Computed values

Formula & Space group & Theory & Compression modulus [GPa] \\
\hline
β-Pt$_2$Si & - & DFT-r2SCAN & 218 \\
tetragonal K$_2$Mg$_5$In$_3$ & I4/mmm & DFT-r2SCAN & 22 \\